Computed values

calcium cobalt oxide (CaCo$_{2}$O$_{4}$) (No. 11), temperature: 300 / Boltzmann equation in r2SCAN+U / orientation-averaged phonon thermal conductivity at room temperature from r²SCAN+U Boltzmann transport calculations: 30.85 W/(m·K)